We ran PBEsol on a neutral sulfur interstitial in Cd6HgS4Se3 in No. 160 (42-atom cell, from the pure elements) and found that its formation energy is 1.24 eV.
We ran r2SCAN on the (10-10) surface of AgAlO2 in P63/mmc (12.5 Å film) and found that its EA is 3.86 eV.
We ran LDA on MnPdPt3Zn3 in No. 47 and found that its DOS near E_F (about ±0.4 eV) is 0.282 states/eV per atom, its spin polarization near E_F is -8.58 % and its maximum atom-resolved spin moment is 3.740 Bohr magnetons.
We ran r2SCAN on oxygen on the nitrogen site in Ca3N in No. 193 (1 in 6) and found that its DOS near E_F (about ±0.4 eV) is 0.517 states/eV per atom.